Simulation summary

trigonal ZnMo2 [P-3m1, no. 164] | SevenNet-l3i5 (machine-learned potential) (remark: without LO-TO splitting) | highest Γ-point phonon frequency: 208 cm^-1
trigonal AlAuNiZr [P-3m1, no. 164] | r2SCAN | intrinsic resistivity at 300 K: 37.8 μΩ cm
Mg3ZnSe4 [Amm2] | vdW-DF2 | harmonic average of the effective mass of holes over crystal directions: 0.386 m0
tetragonal Pt4Mo [I4/m, no. 87] | AM05 | N(E) within ~0.4 eV of EF: 0.912 states/eV per atom
rhombohedral RhNaF6 [R-3, no. 148], (0001) biaxial strain, ε = -2.4% | r2SCAN+D3(BJ) | computed Eg: 0.00 eV
orthorhombic Al2CoY [Cmcm, no. 63], uniaxial strain ∥ [100]: +1.5%, transverse dimensions constant | HSE06 | lowest zone-centre optic mode frequency (negative when imaginary): 112.0 cm^-1
hexagonal RbBrF2 [P63/mmc, no. 194] | PBEsol (remark: without LO-TO splitting) | highest Γ-point phonon frequency: 508 cm^-1
KNa2Ag3SbP [R3m] | PET-OMAD-S (machine-learned potential) | VRH shear modulus G: 13.15 GPa | polycrystalline Young's modulus (Hill): 34.31 GPa | single-crystal elastic constant C11: 50.52 GPa | single-crystal elastic constant C12: 20.91 GPa | single-crystal elastic constant C13: 19.24 GPa | single-crystal elastic constant C33: 44.39 GPa